Calculated properties

| crystal | system | functional | remark | result |
|---|---|---|---|---|
| a free-standing (101) film of 6 cation layers cut from tetragonal (P42/nmc) Hf0.5Zr0.5O2 | indexed on a 3.6 × 3.6 × 5.2 Å cell, Hf and Zr in alternate planes, bare, doped with 2 In for Hf and 1 O vacancy per 45 Å² cell, dopants in the outermost cation layer | one-shot HSE06 on r²SCAN+rVV10 orbitals and geometries | not checked against measurements; includes the doped film's leaving its phase | solution energy (taking up bixbyite In2O3 and giving off monoclinic HfO2) -0.471 eV per In |
| a free-standing (10-10) film of 6 cation layers cut from wurtzite (P63mc) AlN | 3×2 cell, bare, doped with 1 In for Al per 92 Å² cell, dopants in the outermost cation layer | LDA on r²SCAN+rVV10 geometries | not checked against measurements | solution energy (taking up wurtzite InN and giving off wurtzite AlN) -0.145 eV per In; change on doping in the vacuum-level step (face near the dopants minus far face) -0.13 eV |
| unsupported 6-cation-layer ZrO2 (-111) slab cleaved from the monoclinic P21/c phase | bare, doped with 2 In for Zr and 1 O vacancy per 44 Å² cell, dopants in the second cation layer | PBEsol on r²SCAN+rVV10 geometries | not checked against measurements; includes a move of the O vacancy to the surface | solution energy (taking up bixbyite In2O3 and giving off monoclinic ZrO2) 0.719 eV per In; change on doping in the vacuum-level step (face near the dopants minus far face) -0.67 eV |